{"compound": "Si", "system": "Mn at a substitutional site, charge +1, spin 1, about Td symmetry, nucleus: Mn with 4 Si at 2.48 to 2.49 Å, part of the defect and with the most spin", "method": "HSE", "remark": "may be spin-contaminated", "∫(ρ↑ − ρ↓) dV over the atom's Voronoi cell [electrons]": 4.027, "integrated s spin density inside the atomic PAW sphere [electrons]": 0.044, "integrated p spin density inside the atomic PAW sphere [electrons]": -0.048, "atomic d spin population ρd (PAW sphere) [electrons]": 3.892}